[r2SCAN+rVV10 shifted to the HSE06 gap] TlGa₂I₃ (I4/mmm, tetragonal): n_o(589 nm) = 3.01, refractive index n_c at 589 nm = 3.03
[r2SCAN+U shifted to the HSE06 gap] Cr₂Ge₂O₇ (C2/m, monoclinic): RI at 589 nm (22° from the c axis) = 1.92, refractive index n_b at 589 nm = 1.95, RI at 589 nm (vibration direction 12° from a) = 2.02
[r2SCAN+U shifted to the HSE06 gap] Li2Fe3SnO8 (Cc): RI at 589 nm (vibration direction 32° from a) = 1.77, RI at 589 nm (31° from the c axis) = 2.05, refractive index n_b at 589 nm = 2.53
[r2SCAN+rVV10 shifted to the HSE06 gap] Sr₃In₂P₄ (C2/c, monoclinic): RI at 589 nm (42° from the c axis) = 3.18, RI at 589 nm (vibration direction 40° from a) = 3.36, refractive index n_b at 589 nm = 3.48
[r2SCAN+rVV10 shifted to the HSE06 gap] CaAgScTe3 (P21/m): RI at 589 nm (38° from the c axis) = 3.65, refractive index n_b at 589 nm = 3.75, RI at 589 nm (vibration direction 52° from a) = 3.84
[r2SCAN+rVV10 shifted to the HSE06 gap] Bi4Po2O9Br2 (P4mm): n_o(589 nm) = 2.57, refractive index n_c at 589 nm = 2.42
[r2SCAN+rVV10 shifted to the HSE06 gap] CaLaAgSe₃ (Cmcm, orthorhombic): refractive index along the a axis at 589 nm = 2.87, refractive index n_b at 589 nm = 2.89, refractive index n_c at 589 nm = 2.82
[r2SCAN shifted to the HSE06 gap] Li₂TlGaO₄ (I4̄2m, tetragonal): n_o(589 nm) = 2.11, refractive index n_c at 589 nm = 2.09
[r2SCAN+rVV10 shifted to the HSE06 gap] C15H19ClN2Pd (P-1): RI at 589 nm (36° from the c axis) = 1.75, n(589 nm) at 42° from the b axis = 1.80, RI at 589 nm (vibration direction 46° from a) = 1.95
[r2SCAN+rVV10 shifted to the HSE06 gap] NaAgBr₄ (P2₁/c, monoclinic): refractive index n for 589 nm light polarised normal to (001) = 3.11, refractive index n_b at 589 nm = 2.05, refractive index along the a axis at 589 nm = 2.27
[r2SCAN shifted to the HSE06 gap] Ca₂Nb₂O₇ (P1̄, triclinic): n(589 nm) at 16° from the b axis = 1.89, refractive index at 589 nm for light polarized almost perpendicular to the bc plane = 1.93, RI at 589 nm (9° from the c axis) = 1.96
[r2SCAN shifted to the HSE06 gap] CdZnGe2As4 (I-4): n_o(589 nm) = 4.61, refractive index n_c at 589 nm = 4.59
[r2SCAN+rVV10 shifted to the HSE06 gap] RbSrCdCl₅ (C2/c, monoclinic): refractive index at 589 nm for light polarized almost perpendicular to the bc plane = 1.62, refractive index n_b at 589 nm = 1.64, RI at 589 nm (7° from the c axis) = 1.65
[r2SCAN shifted to the HSE06 gap] NaSbO₂F₂ (P2₁/c, monoclinic): refractive index along a* (λ = 589 nm) = 1.62, refractive index n_b at 589 nm = 1.66, refractive index n_c at 589 nm = 1.68
[r2SCAN+rVV10 shifted to the HSE06 gap] PtSe₂Cl₂ (C2/m, monoclinic): RI at 589 nm (vibration direction 22° from a) = 2.96, refractive index n_b at 589 nm = 5.28, RI at 589 nm (13° from the c axis) = 5.22
[r2SCAN+rVV10 shifted to the HSE06 gap] Cs₂Se₃ (Cmc2₁, orthorhombic): refractive index along the a axis at 589 nm = 3.04, refractive index n_b at 589 nm = 2.10, refractive index n_c at 589 nm = 2.34